First-principles data

Calculations on an O atom (neighbours Ga at 1.83 Å (which has 4 O), Ga at 1.87 Å (5 O), Ga at 2.19 Å (5 O)) in amorphous Ga₂O₃ (a-Ga₂O₃) (pristine, quenched model 3, 1 eV broadening, energies calibrated against the measured ZnO peak) with r²SCAN with half a core hole (remark: such values missed their lab check; a learned potential made the glass) yield an O K-edge XANES peak energy (peak 5 of 5) of 546.9 eV. With r²SCAN with half a core hole, we obtain for an O atom (of a hydroxyl; neighbours Zn at 2.11 Å (which has 4 O), In at 2.28 Å (5 O), In at 2.48 Å (5 O); H at 0.982 Å; 0.98 Å from the defect) at interstitial H (charge +1; as a hydroxyl; nearest metals In at 2.5 Å, Zn at 2.7 Å, In at 2.8 Å, Ga at 2.9 Å and In at 3.1 Å) in amorphous oxide with a metal composition of In:Ga:Zn = 2:1:2 (1 eV smearing, energy calibration from the experimental ZnO peak position) (remark: such values missed their lab check; a learned potential made the glass) an O K-edge XANES peak energy (peak 5 of 5) of 546.6 eV. With LAK with a full core hole on r²SCAN geometries, we obtain for an O atom (neighbours Ga at 1.81 Å (which has 4 O), Ga at 1.83 Å (4 O), In at 2.19 Å (6 O); 1.63 Å from the defect) at an O vacancy (charge +2; the missing O was bonded to 1 In and 3 Ga; nearest metals In at 2.0 Å, Ga at 2.3 Å, Ga at 2.5 Å, Ga at 2.6 Å and Ga at 2.9 Å) in amorphous InGaO_x (In/Ga = 1/1) (1 eV smearing, energy calibration from the experimental ZnO peak position) (remark: such values missed their lab check; a learned potential made the glass) an O K-edge XANES peak energy (peak 5 of 6) of 544.0 eV and an O K-edge XANES peak energy (peak 6 of 6) of 547.4 eV. With r²SCAN with a full core hole, we obtain for an O atom (neighbours Zn at 2.02 Å (which has 4 O), In at 2.13 Å (5 O), In at 2.14 Å (6 O), In at 2.27 Å (6 O)) in amorphous InGaZnO₄ (a-InGaZnO₄) (pristine, quenched model 2, 1 eV broadening, energies calibrated against the measured ZnO peak) (remark: such values missed their lab check; a learned potential made the glass) an O K-edge XANES peak energy (peak 5 of 5) of 546.0 eV.